Crystal; Symmetry; System; Theory; Adsorption energy for OH bound to a cationic metal or metalloid centre [eV]
Ca2CrWO6 (calcium chromium tungsten oxide); P2_1/c; (010) slab, on: cation; r²SCAN+U; -2.27